Simulation summary

r2SCAN gives MgSe2O7 [No. 2] a conduction-band density-of-states effective mass of 0.70 mₑ, a N_c at 300 K of 1.5e+19 cm⁻³, an energy separation between the two lowest conduction bands of 0.79 eV, a m_h* of 11 mₑ, a density of states effective mass of holes of 8.9 mₑ and a N_V (300 K) of 6.7e+20 cm⁻³. r2SCAN gives the Sc-Ni-Al compound Sc2Ni3Al9 [No. 15] a Sc 3d PDOS at E_F (states/eV/Sc atom) of 1.14, a Ni 3d PDOS at E_F (states/eV/Ni atom) of 0.42 and an Al 3p PDOS at E_F (states/eV/Al atom) of 0.18. r2SCAN gives Zr5B6 [Cmmm] a 4d-projected electron count per Zr site in the occupied bands of 2.9, a band center ε_4d − E_F of occupied Zr states of -2.24 eV, a 2p-projected electron count per B site in the occupied bands of 2.5 and a band center ε_2p − E_F of occupied B states of -3.49 eV. r2SCAN predicts that Cu4Au2Ga [Cmmm] has a Re(ε) at 633 nm of -14 and an imaginary part of the dielectric function at 633 nm of 13. r2SCAN+rVV10 predicts that C15H12Cl2N2O3 [No. 9] has an energy spacing of the two uppermost valence bands of 0.00 eV. r2SCAN gives Sc4Si2N [No. 139] a 3d-projected electron count per Sc site in the occupied bands of 1.7, a band center ε_3d − E_F of occupied Sc states of -2.67 eV, a 3p-projected electron count per Si site in the occupied bands of 3.5, a band center ε_3p − E_F of occupied Si states of -2.42 eV, a 2p-projected electron count per N site in the occupied bands of 4.2 and a band center ε_2p − E_F of occupied N states of -4.64 eV. r2SCAN predicts that magnesium scandium sulfide (MgSc2S3) [No. 62] has a Sc 3d PDOS at E_F (states/eV/Sc atom) of 0.89 and a S 3p PDOS at E_F (states/eV/S atom) of 0.048. HSE06 gives C16H12N2O5 [P-1] a computed direct gap E_g^dir of 2.19 eV and a computed E_g^SOC of 2.16 eV. HSE06 predicts that K6MoP4 [P63mc] has a computed E_gap of 1.50 eV. r2SCAN gives ordered Mg4.5Zn0.5Ga [No. 123] (remark: metallic, and in good metals electrons carry most of the heat) a Pugh ratio (K/G) of 1.88, a v_l of 5.23 km s⁻¹, a sound velocity v_T (shear mode) of 2.92 km s⁻¹, a mean acoustic wave velocity of 3.25 km s⁻¹, a T_Debye of 357 K and a minimum lattice thermal conductivity of 0.84 W/(m K). r2SCAN predicts that La7Os4C9 [C2/m] has a 2p-projected electron count per C site in the occupied bands of 3.1 and a band center ε_2p − E_F of occupied C states of -4.29 eV. r2SCAN predicts that Y2PtGeSi [No. 12] has a total DOS at the Fermi energy calculated with SOC of 0.54 per eV per atom. r2SCAN+U predicts that VSb2O5 [Pnma] has a formation energy from the elements of -1.87 eV per atom. r2SCAN+rVV10 shifted to the HSE06 gap gives Cs3Bi2Br6Cl3 [No. 164] a refractive index extrapolated to infinite wavelength of 2.01, an ion-clamped dielectric constant of 4.05, a RI at 589 nm of 2.11, a long-wavelength birefringence of 0.018, a double refraction for 589 nm light of 0.020 and an Abbe's number of 13. r2SCAN predicts that the Nb-Zn compound Nb4Zn [No. 12] has a 4d-projected electron count per Nb site in the occupied bands of 4.3, a band center ε_4d − E_F of occupied Nb states of -1.80 eV, a 3d-projected electron count per Zn site in the occupied bands of 9.9 and a band center ε_3d − E_F of occupied Zn states of -7.14 eV. r2SCAN predicts that La2Cu2O5 [C2/c] has a slope of ln(magnetic moment) vs. ln(volume) of 0.37 and an incompressibility K of 141 GPa.